Pd₁₃Si₂ (P1̄), Bi_Si defect, substitution level 1/4 by vdW-DF2 (remark: doubtful: it includes the strain energy of another functional's geometry) → ΔE_sub 1.14 eV
Ga4SnSb2S (Fmm2) by DFT-PBEsol → calculated band gap Eg 0.00 eV
La₂O₂Sn₃Y₄ (I4/mmm) by DFT-PBEsol (remark: doubtful: the average over energy may be far from the value at the Fermi level itself, and can even change the other way) → density of states N(E) averaged over approximately EF ± 0.4 eV 0.543 states/eV per atom
ordered Mg₀.₂₅Cd₀.₇₅Se₀.₅Te₀.₅ (Cmm2), Bi_Te defect, substitution level 1/8 by DFT-HSE06 → calculated energy of the lowest unoccupied state relative to the highest occupied state 0.652 eV, net spin magnetization integrated over the cell 1 μ_B, highest spin magnetic moment among all atomic sites 0.290 μ_B
SnGe3O8 (Cmmm), N substituting for O (site 1 of 3), 1 in 16 by DFT-r2SCAN → lattice parameter along the a axis 6.344 Å, unit-cell parameter b 6.428 Å, lattice parameter c 5.955 Å, average nearest-neighbor distance at the 3-coordinate dopant site 1.965 Å, relative change in mean atomic volume 0.952 %
ordered Ta₀.₅Nb₀.₅Ru₂Co (P4/mmm), Nb_Ta[0] defect, 32-atom supercell, elemental reference states by DFT-PBEsol → energy of formation 0.22 eV
Ni₄O₅Zn (Immm), (001) surface, 21.9 Å thick film by DFT-HSE06 (remark: not the ground state) → highest spin magnetic moment among all atomic sites 1.760 μ_B
BaBeHP (P3m1), (112̄0) surface, 9.9 Å thick film by vdW-DF3-opt1 → valence band maximum below the vacuum level 3.80 eV